With HSE06, we obtain for AgRb3O (P63/mmc, hexagonal) a computed least direct gap of 1.93 eV, a density of 3.17 g/cm³ and an energy above competing phases of 40 meV/atom. With GW (G₀W₀@r2SCAN), we obtain for ordered Ga0.5Al0.5Sb (P3m1, trigonal) (start: r²SCAN) a computed band gap of 1.01 eV.